Simulation summary

KLaHf2Se6 (P4/mmm, no. 123) / HSE06 (remark: doubtful: the step to a band edge, which was taken from another method's bands, may not hold here) / calculated band gap 0.65 eV
ordered Sc0.75In0.25N (C2/m, no. 12), -1.5% biaxial strain in the (001) plane, other dimensions held / PBE / mean nearest-neighbour (NN) spacing 2.219 angstrom / min. N–1NN distance 2.200 angstrom / longest N bond length in the first coordination shell 2.340 angstrom